Relaxed structures from a DFT study of these cases:
- the reaction Y* + CO(g) → Y(CO)* at a top Y atom (originally bonded to 8 F) on YF3(010)
- the reaction Y(CO)* + 3 F* → Y vacancy + YF3(CO)(g) at a top Y atom (originally bonded to 8 F) on YF3(010)
- the reaction Y* + 3 F* → Y vacancy + YF3(g) at a top Y atom (originally bonded to 8 F) on YF3(010)
- the reaction Y* + 3 F* + CO(g) → Y vacancy + YF3(CO)(g) at a top Y atom (originally bonded to 8 F) on YF3(010)
- the etch reaction YF3(s) + CO(g) → YF3(CO)(g) of bulk YF3 (Pnma)
- a top Y atom (originally bonded to 8 F) carrying 1 CO on YF3(010)

They can include metastable forms and reference structures, such as a clean host or a free molecule. Learned potentials proposed many of the starting structures, and made any amorphous part.

A slab (CF108OY36), relaxed in r2SCAN+rVV10 with the first 36 atoms held:
146
Lattice="13.0249 0 0 4.3416 12.7437 0 0 0 30" pbc="T T F"
F 1.567 1.014 6
F 5.909 1.014 6
F 10.25 1.014 6
F 4.946 4.2 6
F 9.287 4.2 6
F 13.629 4.2 6
F 5.909 7.386 6
F 10.25 7.386 6
F 14.592 7.386 6
F 4.946 10.572 6
F 9.287 10.572 6
F 13.629 10.572 6
F 3.89 0.137 7.216
F 8.231 0.137 7.216
F 12.573 0.137 7.216
F 2.623 3.323 7.216
F 6.965 3.323 7.216
F 11.306 3.323 7.216
F 3.889 6.509 7.216
F 8.231 6.509 7.216
F 12.573 6.509 7.216
F 6.965 9.695 7.216
F 11.306 9.695 7.216
F 15.648 9.695 7.216
Y 4.694 2.387 7.258
Y 9.035 2.386 7.258
Y 13.377 2.387 7.258
Y 6.161 5.572 7.258
Y 10.502 5.572 7.258
Y 14.844 5.572 7.258
Y 4.694 8.758 7.258
Y 9.035 8.758 7.258
Y 13.377 8.758 7.258
Y 6.161 11.944 7.258
Y 10.502 11.944 7.258
Y 14.844 11.944 7.258
F 1.62 1.058 8.571
F 5.961 1.058 8.57
F 10.303 1.057 8.571
F 4.894 4.243 8.571
F 9.236 4.244 8.573
F 13.576 4.244 8.573
F 5.961 7.428 8.572
F 10.302 7.427 8.574
F 14.645 7.43 8.571
F 4.893 10.615 8.571
F 9.234 10.615 8.571
F 13.577 10.614 8.571
F 3.82 2.143 9.39
F 8.162 2.144 9.39
F 12.505 2.142 9.393
F 2.693 5.329 9.389
F 7.035 5.326 9.393
F 11.375 5.328 9.396
F 3.822 8.514 9.39
F 8.16 8.513 9.389
F 12.502 8.511 9.393
F 7.032 11.699 9.389
F 11.375 11.698 9.388
F 15.718 11.699 9.39
Y 2.462 0.833 10.683
Y 6.803 0.831 10.681
Y 11.144 0.832 10.684
F 1.793 3.047 10.689
F 6.136 3.047 10.688
F 10.478 3.044 10.684
Y 4.052 4.019 10.684
Y 8.399 4.019 10.691
Y 12.731 4.021 10.689
F 4.719 6.233 10.686
F 9.06 6.233 10.688
F 13.404 6.233 10.69
Y 2.463 7.207 10.682
Y 6.804 7.202 10.684
Y 11.143 7.199 10.697
F 6.137 9.419 10.685
F 10.476 9.415 10.688
F 14.821 9.419 10.684
Y 4.053 10.392 10.684
Y 8.392 10.39 10.681
Y 12.733 10.388 10.683
F 4.719 12.606 10.684
F 9.059 12.604 10.68
F 13.403 12.602 10.682
F 3.823 2.141 11.976
F 8.164 2.136 11.973
F 12.5 2.144 11.984
F 2.688 5.329 11.975
F 7.039 5.327 11.983
F 11.377 5.323 11.991
F 3.827 8.515 11.977
F 8.165 8.511 11.974
F 12.506 8.514 11.979
F 7.033 11.7 11.977
F 11.376 11.697 11.974
F 15.719 11.7 11.979
F 1.619 1.057 12.798
F 5.96 1.052 12.793
F 10.304 1.054 12.799
F 9.244 4.235 12.808
F 13.573 4.242 12.809
F 4.886 4.253 12.797
F 5.966 7.427 12.8
F 10.307 7.423 12.814
F 14.658 7.438 12.799
F 4.892 10.619 12.799
F 9.231 10.619 12.793
F 13.58 10.615 12.797
F 8.229 0.127 14.148
Y 4.698 2.388 14.106
Y 9.019 2.374 14.105
Y 13.378 2.382 14.108
F 2.628 3.323 14.145
F 6.942 3.306 14.126
Y 6.167 5.57 14.113
Y 14.853 5.576 14.102
F 12.584 6.524 14.131
Y 4.697 8.759 14.11
Y 9.03 8.762 14.103
Y 13.378 8.759 14.108
F 6.959 9.696 14.148
F 11.311 9.707 14.148
Y 6.163 11.945 14.111
Y 10.501 11.942 14.108
Y 14.846 11.942 14.113
F 3.888 0.141 14.153
F 12.572 0.14 14.157
F 11.304 3.31 14.189
Y 10.507 5.567 14.162
F 3.891 6.512 14.154
F 8.234 6.508 14.169
F 15.65 9.691 14.156
F 1.565 1.016 15.371
F 5.912 1.014 15.367
F 10.238 1.006 15.374
F 4.95 4.201 15.372
F 9.206 4.172 15.367
F 13.662 4.192 15.386
F 5.908 7.386 15.371
F 10.235 7.434 15.384
F 14.583 7.377 15.378
F 4.947 10.575 15.371
F 9.281 10.575 15.364
F 13.633 10.569 15.373
C 11.532 5.239 16.643
O 11.861 5.151 17.712
